Simulation summary

| Formula | Symmetry | Case | Theory | Result |
|---|---|---|---|---|
| hexagonal Na3Cl2Br | No. 187 | (11-20) slab, 4.0 Å thick film | PBEsol+D3 | ionization potential (IP) 6.51 eV |
| trigonal PtPdSi | No. 157 | - | BLYP | density of states within about 0.4 eV of the Fermi energy 0.203 states/eV per atom |